Computed values

o-Hf₀.₇₅Zr₀.₂₅O₂ (Pca2₁, polar) with 6.25% of O sites vacant and uncompensated, stress-free, single Hf₂₄Zr₈O₆₀ special quasirandom structure, lowest-barrier path found without constraints for polarization reversal in 32 formula units by HSE06 on r²SCAN+rVV10 geometries (remark: the saddle is unconfirmed) -> calculated electronic band gap (at the transition state) 1.64 eV